Simulation summary

At the r2SCAN+rVV10//rev-vdW-DF2 level, the reaction AlH2(acac)* → AlH2* + acac* on Al/Cu-terminated η2-CuAl(001) (axes b < c < a) (acac: acetylacetonate) (remark: the same calculation in rev-vdW-DF2 missed its lab check; no saddle was found on the path) shows a peak energy of the proposed reaction pathway with respect to the adsorbed reactant of 1.42 eV and an E_max of the proposed path vs. gas-phase reactant of -1.48 eV. At the r2SCAN+rVV10//rev-vdW-DF2 level, the reaction Al(CH3)3* → Al(CH3)2* + CH3* on Al/Ir-terminated IrAl(110) precovered with 7.8 CH3 per nm² (1.02 nm² cell) (remark: the same calculation in rev-vdW-DF2 missed its lab check on clean surfaces' barriers; an adsorbed state may be short-lived; the surface itself rearranges; the layer rearranges into a higher form than its reference, and a lower one may exist; getting through the layer probably has a higher barrier; no saddle was found on the path) shows a peak energy of the proposed reaction pathway with respect to the adsorbed reactant of 1.51 eV and a maximum energy along the proposed path relative to the separately adsorbed products of 0.91 eV.